Computed values

Compound  Space group  Case  Method  Remark  Result
TaCr₃Cu₂S₈  P2/m, monoclinic  Co-for-Cu substitution, 1 in 4  r2SCAN  not the ground state  ΔE_sub -0.10 eV
CoVSrP₂ (100) surface  I4̄m2, tetragonal  3.8 Å film  HSE06  doubtful  calculated electronic band gap 0.93 eV
Cu₅Pt₆W  Cmmm, orthorhombic  -  PBEsol  -  E_form -0.19 eV per atom
Sc4CoZnGa2  R-3m  Ag substituting for Zn, 1 in 4  r2SCAN  -  cell parameter a 4.674 angstrom; unit-cell parameter c 22.88 angstrom; mean dopant–neighbour distance over the 14 closest atoms 3.079 angstrom; atomic volume change ΔΩ/Ω0 0.640 %
Zn₂AgY₃Mg₃ (101̄0) surface  P6̄2m, hexagonal  12.9 Å film  PBEsol  -  specific surface energy 1.32 J m-2
Zn₆TaTi₂ (101̄0) surface  P6/mmm, hexagonal  18.9 Å film  r2SCAN  -  WF 4.76 eV
Cr3Si  Pm-3n  In substituting for Si, 1 in 8  r2SCAN  -  DOS within ~0.4 eV of EF 0.668 states/eV per atom
CoRb₂I₄  P2₁/m, monoclinic  -  CAM-B3LYP  -  calculated largest energy gap near the Fermi level 6.039 eV; calculated energy of the lowest unoccupied state relative to the highest occupied state 6.039 eV; maximum local spin moment 2.572 μ_B